Simulation summary

formula & symmetry & system & theory & remark & mean electron mass [electron masses] & expt. \\
\hline
WAlO4 & C2/m & +3% biaxial strain in the (100) plane, other dimensions held & r2SCAN meta-GGA & doubtful & 2.44 & - \\
rhombohedral calcium hexafluorosilicate (CaSiF6) & R-3, no. 148 & - & EV93 & - & 0.62 & - \\
Sc5GaN6 & C2/m & +2% biaxial strain in the (001) plane & DFT (PBEsol) & doubtful: the gap is so narrow that the bands may be inverted & 0.28 & - \\
monoclinic Al$_7$P$_6$Sb & Cm & - & BEEF-vdW & doubtful & 0.35 & - \\
orthorhombic MoAl$_2$SbO$_8$ & Cmmm & - & r2SCAN meta-GGA & not the ground state & 1.77 & - \\
monoclinic zinc niobium vanadium oxide ZnNbVO$_6$ & Cm & +2% axial strain along [100] at fixed cross-section & DFT (PBEsol) & doubtful & 2.35 & - \\
C2H4N2Se2 & P21/c & - & r2SCAN+D3(BJ) & - & 1.12 & - \\
rhombohedral CdAlPS & R3m & - & r2SCAN meta-GGA & - & 0.20 & - \\
HfSiO4 & Cmmm & - & DFT-LDA & - & 0.54 & - \\
orthorhombic copper cadmium mercury chloride Cu$_4$CdHgCl$_8$ & Amm2 & constrained to the Cu$_4$CdHgBr$_8$ lattice & GFN1-xTB (tight binding) & - & 0.49 & - \\
triclinic C$_{22}$H$_{10}$Cl$_4$N$_2$ & P$\bar{1}$ & - & rVV10 & - & 2.05 & - \\
orthorhombic Mg$_2$PN$_3$ & Cmce & - & DFT (PBEsol) & - & 0.41 & - \\
21H-silicon carbide & - & (0001) in-plane biaxial strain of +2% & r2SCAN+D3(BJ) & - & 0.45 & unstrained SiC (α, wurtzite, P63mc): electron mass = 0.6 m_e \\
hexagonal Al$_4$SiC$_4$ & - & pressure: 3 GPa & r2SCAN-L & - & 0.34 & - \\
BaSr2Ti3O9 & P-3m1 & +1.6% biaxial strain in the (0001) plane & mBJ & - & 0.82 & - \\
rhombohedral MgLa$_2$GeO$_6$ & R$\bar{3}$ & (0001) in-plane biaxial strain of -2% & HSE06 hybrid DFT & - & 0.92 & - \\